formula; functional; remark; electron barrier [eV]; hole barrier [eV]; experimental value
P63/mmc V2AlC(0001) on Fm-3m KBr(100); r2SCAN+rVV10 with HSE06 band edges; this method failed a lab check: a barrier's change between two metals on one substrate; 0.543; 4.97; -
chromium/silicon (111) stack; r2SCAN with HSE06 band edges; -; 0.570; 0.549; Cr on Si: Schottky barrier for electrons 0.62 eV (n-type Si, polycrystalline metal, I-V), Schottky barrier for holes 0.5 eV (thick diode, I-V)
Fm-3m Pt(100) on I4/mmm Sr2TiO4(001); r2SCAN+rVV10 with HSE06 band edges; this method failed a lab check: a barrier's change between two metals on one substrate; 0.487; 3.05; -
orthorhombic copper monotelluride (001)/cubic potassium bromide (110), coincidence cell 3; r2SCAN+rVV10 with HSE06 band edges; this method failed a lab check: a barrier's change between two metals on one substrate; 3.51; 2.01; -